First-principles data

According to r2SCAN+rVV10, Pd_Pb in rock-salt lead selenide (remark: this charge state isn't settled) has a distance from the Pd atom to its nearest neighbour, Se (charge 0) of 2.57 Å, a displacement of the Pd atom from the lattice site (charge 0) of 0.01 Å, a distance from the Pd atom to its nearest neighbour, Se (charge -2) of 2.54 Å and a displacement of the Pd atom from the lattice site (charge -2) of 1.60 Å.

At the DFT-r2SCAN level, Pd_Zn in ordered Mg0.125Zn0.875Se (F-43m) (alloy with ordered site occupancy, 4b crystallographic site with 4 adjacent selenium atoms, 2.47 Å away on average) (remark: this charge state isn't settled) shows a distance from the Pd atom to its nearest neighbour, Se (charge +1) of 2.51 Å and a displacement of the Pd atom from the lattice site (charge +1) of 0.03 Å.